## bilayer MgCl2
r2SCAN+rVV10 results
interfacial work of separation: 0.170 J m⁻²
interlayer shear force constant per unit area: 9.55 GPa/nm
interlayer distance between facing atomic planes: 3.12 Å

## BiOBr(001) on a SnSe2(0001) substrate
r2SCAN+rVV10 results
separation work: 0.209 J m⁻²
minimum distance across the interface d_min: 3.62 Å
interfacial dipole: -0.0149 eV

## Fm-3m VN(100) on Fm-3m CdO(100)
r2SCAN+rVV10 results
remark: this method failed a lab check: work of separation
separation work: 1.32 J m⁻²

## N-terminated TaN(11−21) (ε-TaN structure) with an Ag(111) overlayer
r2SCAN+rVV10 results
ideal work of separation (W_sep): 1.69 J m⁻²
work of adhesion W_ad (at most 2γ_metal): 1.69 J m⁻²
contact angle θ: 68.7 deg
equilibrium interfacial distance d_0: 1.95 Å

## tetragonal GeO2(101) on a SrCaSn(001) substrate
r2SCAN+rVV10 results
separation work: 1.49 J m⁻²
minimum distance across the interface d_min: 2.21 Å
interfacial dipole: 2.75 eV

## Ccce AuSn4(010) on P42/ncm AuBr(001)
r2SCAN+rVV10 results
remark: this method failed a lab check: work of separation
separation work: 0.276 J m⁻²

## LaRh2(111) on an InSe(0001) [P-6m2] substrate
r2SCAN+rVV10 results
remark: this method failed a lab check: work of separation
separation work: 1.30 J m⁻²

## SrCN2(01-12) on a CuGaSe2(101) substrate, lattice match 3
r2SCAN+rVV10 results
separation work: 0.551 J m⁻²
minimum distance across the interface d_min: 1.98 Å
interfacial dipole: -1.27 eV

## HfMo2(100) on a Cu(100) substrate
r2SCAN+rVV10 results
separation work: 3.56 J m⁻²
minimum distance across the interface d_min: 2.45 Å
work function of HfMo2 minus that of Cu: -0.838 eV

## Mg(0001) on a Ti2AlC(0001) substrate
r2SCAN+rVV10 results
separation work: 2.63 J m⁻²
minimum distance across the interface d_min: 2.83 Å
work function of Mg minus that of Ti2AlC: -0.930 eV

## HfC(100) on a Te2SO7(010) substrate
r2SCAN+rVV10 results
remark: this method failed a lab check: work of separation
separation work: 0.429 J m⁻²

## LaYO3(001) on a GaSb(110) substrate
r2SCAN+rVV10 results
separation work: 1.38 J m⁻²
minimum distance across the interface d_min: 1.92 Å
interfacial dipole: -1.84 eV